First-principles data

Within r²SCAN, D019 WIr₃(101̄0) (P6₃/mmc, No. 194) (9.5 Å film) is found to have a DOS within ~0.2 eV of EF of 0.567 states/eV per atom.
Within r²SCAN, F_O in Eu₂OI₂ (Ibam, No. 72) (1 in 6) (remark: doubtful) is found to have a total magnetic moment per cell of 84.73 μ_B and a maximum spin magnetic moment on a single atom of 6.807 μ_B.
V_Mn[0] in Sc₂Mn₃Al (R3̄m, No. 166) (24-atom cell) was studied in GGA-PBEsol, where its DOS within ~0.4 eV of EF equals 1.062 states/eV per atom.
Experiment gives PuIn3 (Pm-3m) a = 4.607 Å (partially ordered AuCu3 type). Within GGA-PBEsol, PuIn₃ (Pm3̄m, No. 221) is found to have a length of lattice vector a of 4.568 Å.
Ba₂SrPd(010) (Immm, No. 71) (12.1 Å film) was studied in GGA-PBEsol, where its work function φ equals 2.31 eV.
Sc₃Ni₈Sn (Cm, No. 8) was studied in HSE, where its DOS within ~0.4 eV of EF equals 0.571 states/eV per atom.
Within GGA-PBEsol, Ga_Ge in Pd₇Ge (Fm3̄m, No. 225) (1 in 4) is found to have a DOS within ~0.4 eV of EF of 1.125 states/eV per atom.
Within r2SCAN+SOC, W_Ti in ScTi₂Al₄ (I4/mmm, No. 139) (1 in 8) (remark: doubtful: it includes the strain energy of another functional's geometry) is found to have a substitution energy of 0.33 eV.
Ge_As (next to 4 Ga) in Ga₄BAs₅ (I4̄, No. 82) (1 in 15) was studied in TM (remark: doubtful: it includes the strain energy of another functional's geometry), where its substitution energy equals 1.32 eV.
Within HSE, the (010) surface of Ti3Cu2Al4 (C2/m) (8.5 Å film) is found to have a work function φ of 4.52 eV.
A neutral Hg-on-Zn antisite (site 1 of 5) in HgZn5Se6 (P1) (24-atom cell) was studied in PBEsol+D3, where its calculated largest spacing between adjacent energy levels near the Fermi level equals 0.507 eV and its calculated gap between the highest occupied and lowest unoccupied levels equals 0.507 eV.
Ge_Si (site 1 of 2) in Hf₂MoPtSi₂ (Pmc2₁, No. 26) (1 in 8) was studied in mBEEF, where its DOS within ~0.4 eV of EF equals 0.581 states/eV per atom.
Within r2SCAN+D3(BJ), HfTiVSe6 (Cm) is found to have a length of lattice vector a of 13.65 Å, a unit cell dimension b of 3.573 Å, a unit-cell edge length c of 8.695 Å, a density of 6.173 g/cc, an average nearest-neighbor distance of 2.550 Å and an interaxial angle β in the conventional cell of 107.7 °.
Within HSE, RbYTlInI₆ (R3, No. 146) is found to have a calculated band-gap energy of 3.53 eV.
In₄P₂AsSb(112̄0) (P3m1, No. 156) (10.7 Å film) was studied in HISS, where its E_vac − E_VBM equals 5.35 eV.
Fe5Al6 (C2/m) was studied in GGA-PBEsol, where its DOS within ~0.4 eV of EF equals 0.862 states/eV per atom, its spin polarization near EF equals -41.37 % and its maximum spin magnetic moment on a single atom equals 1.807 μ_B.